Computed values

At the HSE06 on r2SCAN geometries level, an O atom (bonded to 1 Ga and 3 Zn at 1.94 to 2.11 Å) in a-InGaZnO4 (cooling rate 270 K/ps) (defect-free, melt-quenched sample 7) (remark: such values missed their lab check; a learned potential made the glass) shows a ¹⁷O QCC (C_Q) of -2.50 MHz.